{"formula": "Sr2ZrTiO6", "sg": "P4mm", "xc": "GGA-PBEsol", "ρ [g/cm^3]": 5.231, "average nearest-neighbor distance ⟨d_NN⟩ [Å]": 2.100, "lattice parameter a [Å]": 4.000, "c-axis length [Å]": 8.140, "shortest interatomic distance involving Ti [Å]": 1.818}
{"formula": "FeSi", "sg": "Fm-3m", "xc": "DFT-LDA", "remark": "not the ground state; doubtful", "E_f [eV atom⁻¹]": 0.10, "experimental value": "FeSi (P213): formation enthalpy -80.3 kJ/mol (298 K)"}
{"formula": "tetragonal Eu2FeGa8", "sg": "P4/mmm", "xc": "PBE+U", "lattice parameter a [Å]": 4.369, "c-axis length [Å]": 11.45}
{"formula": "tetragonal Na2SnPbI6", "sg": "P4/m", "xc": "GGA-PBE", "computed direct band gap [eV]": 1.118}